{"compound": "C3Ti2W", "space_group": "P-3m1", "system": "spin-orbit: if heavy", "method": "Eliashberg theory (on r2SCAN's linear response, with PBEsol's spin-orbit correction)", "coherence length without defects in r2SCAN, with any correction for spin-orbit coupling [nm]": 36, "spread of the superconducting gap over the Fermi surface in r2SCAN, with any correction for spin-orbit coupling [%]": 60, "product of λ and the phonons' mean square energy in r2SCAN, with any correction for spin-orbit coupling [meV²]": 1191}
{"compound": "Ir3PtGe4", "space_group": "Pm", "system": "spin-orbit: if heavy", "method": "Eliashberg theory (on r2SCAN's linear response, with PBEsol's spin-orbit correction)", "coherence length without defects in r2SCAN, with any correction for spin-orbit coupling [nm]": 1527, "product of λ and the phonons' mean square energy in r2SCAN, with any correction for spin-orbit coupling [meV²]": 98}
{"compound": "Au4Be3", "space_group": "Im-3m", "system": "spin-orbit: if heavy", "method": "Eliashberg theory (on r2SCAN's linear response, with PBEsol's spin-orbit correction)", "coherence length without defects in r2SCAN, with any correction for spin-orbit coupling [nm]": 155, "spread of the superconducting gap over the Fermi surface in r2SCAN, with any correction for spin-orbit coupling [%]": 20, "product of λ and the phonons' mean square energy in r2SCAN, with any correction for spin-orbit coupling [meV²]": 355}
{"compound": "Ta7Ti", "space_group": "R-3m", "system": "spin-orbit: if heavy", "method": "Eliashberg theory (on r2SCAN's linear response, with PBEsol's spin-orbit correction)", "coherence length without defects in r2SCAN, with any correction for spin-orbit coupling [nm]": 21, "spread of the superconducting gap over the Fermi surface in r2SCAN, with any correction for spin-orbit coupling [%]": 18, "product of λ and the phonons' mean square energy in r2SCAN, with any correction for spin-orbit coupling [meV²]": 238}
{"compound": "Sc4RhPt3", "space_group": "Im-3m", "system": "spin-orbit: if heavy", "method": "Eliashberg theory (on r2SCAN's linear response, with PBEsol's spin-orbit correction)", "coherence length without defects in r2SCAN, with any correction for spin-orbit coupling [nm]": 2445, "product of λ and the phonons' mean square energy in r2SCAN, with any correction for spin-orbit coupling [meV²]": 71}
{"compound": "Tc2VW", "space_group": "Fm-3m", "system": "spin-orbit: if heavy", "method": "Eliashberg theory (on r2SCAN's linear response, with PBEsol's spin-orbit correction)", "coherence length without defects in r2SCAN, with any correction for spin-orbit coupling [nm]": 41, "spread of the superconducting gap over the Fermi surface in r2SCAN, with any correction for spin-orbit coupling [%]": 43, "product of λ and the phonons' mean square energy in r2SCAN, with any correction for spin-orbit coupling [meV²]": 414}
{"compound": "PaC", "space_group": "Fm-3m", "system": "spin-orbit: if heavy", "method": "Eliashberg theory (on r2SCAN's linear response, with PBEsol's spin-orbit correction)", "coherence length without defects in r2SCAN, with any correction for spin-orbit coupling [nm]": 77, "spread of the superconducting gap over the Fermi surface in r2SCAN, with any correction for spin-orbit coupling [%]": 81, "product of λ and the phonons' mean square energy in r2SCAN, with any correction for spin-orbit coupling [meV²]": 689}
{"compound": "Hf2OTcZr", "space_group": "P4/mmm", "system": "spin-orbit: if heavy", "method": "Eliashberg theory (on r2SCAN's linear response, with PBEsol's spin-orbit correction)", "coherence length without defects in r2SCAN, with any correction for spin-orbit coupling [nm]": 71, "spread of the superconducting gap over the Fermi surface in r2SCAN, with any correction for spin-orbit coupling [%]": 226, "product of λ and the phonons' mean square energy in r2SCAN, with any correction for spin-orbit coupling [meV²]": 336}
{"compound": "CoMoTe4", "space_group": "P3m1", "system": "spin-orbit: if heavy", "method": "Eliashberg theory (on r2SCAN's linear response, with PBEsol's spin-orbit correction)", "coherence length without defects in r2SCAN, with any correction for spin-orbit coupling [nm]": 91, "spread of the superconducting gap over the Fermi surface in r2SCAN, with any correction for spin-orbit coupling [%]": 4, "product of λ and the phonons' mean square energy in r2SCAN, with any correction for spin-orbit coupling [meV²]": 133}
{"compound": "OsRu", "space_group": "Pmma", "system": "spin-orbit: if heavy", "method": "Eliashberg theory (on r2SCAN's linear response, with PBEsol's spin-orbit correction)", "coherence length without defects in r2SCAN, with any correction for spin-orbit coupling [nm]": 1611, "product of λ and the phonons' mean square energy in r2SCAN, with any correction for spin-orbit coupling [meV²]": 218}
{"compound": "Pd2SnY", "space_group": "Fm-3m", "system": "spin-orbit: if heavy", "method": "Eliashberg theory (on r2SCAN's linear response, with PBEsol's spin-orbit correction)", "coherence length without defects in r2SCAN, with any correction for spin-orbit coupling [nm]": 31, "spread of the superconducting gap over the Fermi surface in r2SCAN, with any correction for spin-orbit coupling [%]": 51, "product of λ and the phonons' mean square energy in r2SCAN, with any correction for spin-orbit coupling [meV²]": 62}
{"compound": "Al2AsIr2O6SbSr4", "space_group": "P4mm", "system": "spin-orbit: if heavy", "method": "Eliashberg theory (on r2SCAN's linear response, with PBEsol's spin-orbit correction)", "coherence length without defects in r2SCAN, with any correction for spin-orbit coupling [nm]": 17, "spread of the superconducting gap over the Fermi surface in r2SCAN, with any correction for spin-orbit coupling [%]": 35, "product of λ and the phonons' mean square energy in r2SCAN, with any correction for spin-orbit coupling [meV²]": 272}
{"compound": "BIr6Zn2", "space_group": "Fm-3m", "system": "spin-orbit: if heavy", "method": "Eliashberg theory (on r2SCAN's linear response, with PBEsol's spin-orbit correction)", "coherence length without defects in r2SCAN, with any correction for spin-orbit coupling [nm]": 31, "spread of the superconducting gap over the Fermi surface in r2SCAN, with any correction for spin-orbit coupling [%]": 43, "product of λ and the phonons' mean square energy in r2SCAN, with any correction for spin-orbit coupling [meV²]": 388}
{"compound": "Hf3ZnN", "space_group": "Cmcm", "method": "Eliashberg theory (on r2SCAN's linear response, with PBEsol's spin-orbit correction)", "coherence length without defects in r2SCAN, with any correction for spin-orbit coupling [nm]": 365, "product of λ and the phonons' mean square energy in r2SCAN, with any correction for spin-orbit coupling [meV²]": 240, "logarithmic mean energy of the phonons that couple in r2SCAN, with any correction for spin-orbit coupling [meV]": 15.1}
{"compound": "As2PdTe2", "space_group": "R-3m", "system": "spin-orbit: if heavy", "method": "Eliashberg theory (on r2SCAN's linear response, with PBEsol's spin-orbit correction)", "coherence length without defects in r2SCAN, with any correction for spin-orbit coupling [nm]": 103, "spread of the superconducting gap over the Fermi surface in r2SCAN, with any correction for spin-orbit coupling [%]": 29, "product of λ and the phonons' mean square energy in r2SCAN, with any correction for spin-orbit coupling [meV²]": 130}
{"compound": "C4Ti3W", "space_group": "C2/m", "system": "spin-orbit: if heavy", "method": "Eliashberg theory (on r2SCAN's linear response, with PBEsol's spin-orbit correction)", "coherence length without defects in r2SCAN, with any correction for spin-orbit coupling [nm]": 138, "spread of the superconducting gap over the Fermi surface in r2SCAN, with any correction for spin-orbit coupling [%]": 41, "product of λ and the phonons' mean square energy in r2SCAN, with any correction for spin-orbit coupling [meV²]": 1262}
{"compound": "Nb5Pb2Te2Tl", "space_group": "P4/mmm", "system": "spin-orbit: if heavy", "method": "Eliashberg theory (on r2SCAN's linear response, with PBEsol's spin-orbit correction)", "coherence length without defects in r2SCAN, with any correction for spin-orbit coupling [nm]": 17, "spread of the superconducting gap over the Fermi surface in r2SCAN, with any correction for spin-orbit coupling [%]": 78, "product of λ and the phonons' mean square energy in r2SCAN, with any correction for spin-orbit coupling [meV²]": 232, "thermodynamic critical field at 0 K [mT]": 153}
{"compound": "PtSi2", "space_group": "Pnnm", "system": "spin-orbit: if heavy", "method": "Eliashberg theory (on r2SCAN's linear response, with PBEsol's spin-orbit correction)", "coherence length without defects in r2SCAN, with any correction for spin-orbit coupling [nm]": 1393, "product of λ and the phonons' mean square energy in r2SCAN, with any correction for spin-orbit coupling [meV²]": 278}
{"compound": "GeIr", "space_group": "Pnma", "method": "Eliashberg theory (on r2SCAN's linear response, with PBEsol's spin-orbit correction)", "coherence length without defects in r2SCAN, with any correction for spin-orbit coupling [nm]": 82, "product of λ and the phonons' mean square energy in r2SCAN, with any correction for spin-orbit coupling [meV²]": 170, "logarithmic mean energy of the phonons that couple in r2SCAN, with any correction for spin-orbit coupling [meV]": 10.2}
{"compound": "MgNb5Sb2", "space_group": "P-4m2", "system": "spin-orbit: if heavy", "method": "Eliashberg theory (on r2SCAN's linear response, with PBEsol's spin-orbit correction)", "coherence length without defects in r2SCAN, with any correction for spin-orbit coupling [nm]": 21, "spread of the superconducting gap over the Fermi surface in r2SCAN, with any correction for spin-orbit coupling [%]": 31, "product of λ and the phonons' mean square energy in r2SCAN, with any correction for spin-orbit coupling [meV²]": 287}
{"compound": "NbPo3", "space_group": "Cmcm", "system": "spin-orbit: if heavy", "method": "Eliashberg theory (on r2SCAN's linear response, with PBEsol's spin-orbit correction)", "coherence length without defects in r2SCAN, with any correction for spin-orbit coupling [nm]": 396, "product of λ and the phonons' mean square energy [meV²]": 91}
{"compound": "ordered Ta0.25Nb0.75C", "space_group": "Cmmm", "system": "spin-orbit: if heavy", "method": "Eliashberg theory (on r2SCAN's linear response, with PBEsol's spin-orbit correction)", "coherence length without defects in r2SCAN, with any correction for spin-orbit coupling [nm]": 38, "spread of the superconducting gap over the Fermi surface in r2SCAN, with any correction for spin-orbit coupling [%]": 27, "product of λ and the phonons' mean square energy in r2SCAN, with any correction for spin-orbit coupling [meV²]": 1295}
{"compound": "CaPb5", "space_group": "Cmmm", "system": "spin-orbit: if heavy", "method": "Eliashberg theory (on r2SCAN's linear response, with PBEsol's spin-orbit correction)", "coherence length without defects in r2SCAN, with any correction for spin-orbit coupling [nm]": 40, "spread of the superconducting gap over the Fermi surface in r2SCAN, with any correction for spin-orbit coupling [%]": 16, "product of λ and the phonons' mean square energy in r2SCAN, with any correction for spin-orbit coupling [meV²]": 47}
{"compound": "W2N (ditungsten nitride)", "space_group": "P6_3/mmc", "method": "Eliashberg theory (on r2SCAN's linear response, with PBEsol's spin-orbit correction)", "coherence length without defects in r2SCAN, with any correction for spin-orbit coupling [nm]": 330, "product of λ and the phonons' mean square energy in r2SCAN, with any correction for spin-orbit coupling [meV²]": 454, "logarithmic mean energy of the phonons that couple in r2SCAN, with any correction for spin-orbit coupling [meV]": 22.3}
{"compound": "rocksalt indium monotelluride", "system": "spin-orbit: if heavy", "method": "Eliashberg theory (on r2SCAN's linear response, with PBEsol's spin-orbit correction)", "coherence length without defects in r2SCAN, with any correction for spin-orbit coupling [nm]": 218, "spread of the superconducting gap over the Fermi surface in r2SCAN, with any correction for spin-orbit coupling [%]": 26, "product of λ and the phonons' mean square energy in r2SCAN, with any correction for spin-orbit coupling [meV²]": 72}
{"compound": "W4B3", "space_group": "C2/m", "method": "Eliashberg theory (on r2SCAN's linear response, with PBEsol's spin-orbit correction)", "coherence length without defects in r2SCAN, with any correction for spin-orbit coupling [nm]": 57, "product of λ and the phonons' mean square energy in r2SCAN, with any correction for spin-orbit coupling [meV²]": 759, "logarithmic mean energy of the phonons that couple in r2SCAN, with any correction for spin-orbit coupling [meV]": 18.1}
{"compound": "TlBi", "space_group": "P21/m", "system": "spin-orbit: if heavy", "method": "Eliashberg theory (on r2SCAN's linear response, with PBEsol's spin-orbit correction)", "coherence length without defects in r2SCAN, with any correction for spin-orbit coupling [nm]": 43, "spread of the superconducting gap over the Fermi surface in r2SCAN, with any correction for spin-orbit coupling [%]": 19, "product of λ and the phonons' mean square energy in r2SCAN, with any correction for spin-orbit coupling [meV²]": 36}
{"compound": "CoTe5", "space_group": "P-3m1", "system": "spin-orbit: if heavy", "method": "Eliashberg theory (on r2SCAN's linear response, with PBEsol's spin-orbit correction)", "coherence length without defects in r2SCAN, with any correction for spin-orbit coupling [nm]": 138, "product of λ and the phonons' mean square energy in r2SCAN, with any correction for spin-orbit coupling [meV²]": 107}
{"compound": "PtSi3Y", "space_group": "I4mm", "system": "spin-orbit: if heavy", "method": "Eliashberg theory (on r2SCAN's linear response, with PBEsol's spin-orbit correction)", "coherence length without defects in r2SCAN, with any correction for spin-orbit coupling [nm]": 95, "spread of the superconducting gap over the Fermi surface in r2SCAN, with any correction for spin-orbit coupling [%]": 56, "product of λ and the phonons' mean square energy in r2SCAN, with any correction for spin-orbit coupling [meV²]": 374}
{"compound": "ScTe (scandium monotelluride)", "space_group": "P4/nmm", "system": "spin-orbit: if heavy", "method": "Eliashberg theory (on r2SCAN's linear response, with PBEsol's spin-orbit correction)", "coherence length without defects in r2SCAN, with any correction for spin-orbit coupling [nm]": 107, "product of λ and the phonons' mean square energy in r2SCAN, with any correction for spin-orbit coupling [meV²]": 125}
{"compound": "BiLa3O", "space_group": "Pm-3m", "method": "Eliashberg theory (on r2SCAN's linear response, with PBEsol's spin-orbit correction)", "coherence length without defects in r2SCAN, with any correction for spin-orbit coupling [nm]": 31, "product of λ and the phonons' mean square energy [meV²]": 250, "logarithmic mean energy of the phonons that couple in r2SCAN, with any correction for spin-orbit coupling [meV]": 8.7}
{"compound": "HfN2Y", "space_group": "R-3m", "system": "spin-orbit: if heavy", "method": "Eliashberg theory (on r2SCAN's linear response, with PBEsol's spin-orbit correction)", "coherence length without defects in r2SCAN, with any correction for spin-orbit coupling [nm]": 719, "product of λ and the phonons' mean square energy in r2SCAN, with any correction for spin-orbit coupling [meV²]": 864}